First-principles data

silicon carbide (SiC) (No. 216), substitutional As solute on the C site at a coherent (111) twin boundary, twinned by rotation, not reflection, net charge +1
functional: DFT-r2SCAN
Q_Bader(As), site nearest the fault plane: -2.02 e
nearest-neighbor distance of As on the site nearest the fault plane: 2.193 Å
Bader charge on As in the bulk-like region far from the fault: -2.02 e
shortest bond length of As in the bulk-like region away from the fault: 2.192 Å

α-quartz SiO2 (P3221), As on Si's site next to B on Si's site, charge 0, atom: As with 4 O at 1.64 to 1.71 Å, part of the defect
functional: DFT-r2SCAN
As Bader charge q (ground state): 2.78 e

zinc-blende gallium arsenide, gallium-site lithium (Li_Ga), net charge -2 e
functional: DFT-r2SCAN
4-atom average of the As net atomic charge (Bader) at 2.4 Å from the defect center: -0.77 e
11-atom average of the Ga net atomic charge (Bader) at 4.0 Å from the defect center: 0.66 e

wurtzite GaN (P63mc), As on N's site next to a vacancy of N, charge +3, atom: As with 4 Ga at 2.24 to 2.32 Å, part of the defect
functional: DFT-r2SCAN
As Bader charge q (ground state): -0.89 e

silicon (Si) (No. 194), Si-site As substitution at the I3 (T2) fault lying in the (0001) plane, net charge +1 e
functional: r2SCAN (VASP)
Q_Bader(As), site nearest the fault plane: -1.1 e
d_min(As–Si) at the site closest to the fault plane: 2.415 Å
As off-site displacement (site nearest the fault plane): 0.00 Å
Bader charge on As in the bulk-like region far from the fault: -1.1 e
shortest As–Si bond length far from the fault: 2.415 Å
off-center displacement of As far from the fault: 0.01 Å

alpha-germanium, substitutional arsenic atom neighboring a substitutional nitrogen atom (As_Ge–N_Ge), at the measured lattice, charge 0, atom: As with 3 Ge at 2.45 to 2.46 Å and 1 N at 3.14 Å, part of the defect
functional: DFT-r2SCAN
As Bader charge q (ground state): -0.34 e